CaPb2I6 [R-3] was studied in vdW-DF-cx, where its net magnetic moment equals 0.00 μB per atom.
MnRbF5 [Immm] was studied in r2SCAN+U, where its net magnetic moment equals 0.00 μB per atom.